Computed values

* Hf3O [P6322], (11-20) surface, 5.5 Å film: DFT-PBEsol density of states within about 0.2 eV of the Fermi energy 0.924 states/eV per atom
* (100) tetragonal MgCoGe surface [P4/nmm], 9.6 Å slab: DFT-r2SCAN density of states within about 0.2 eV of the Fermi energy 0.823 states/eV per atom
* monoclinic Mo2As3 [P21/m]: DFT (LDA) density of states within about 0.2 eV of the Fermi energy 0.477 states/eV per atom
* (110) monoclinic Ca2Pd6Sb surface [C2/m], 9.7 Å slab: DFT-HSE06 density of states within about 0.2 eV of the Fermi energy 0.370 states/eV per atom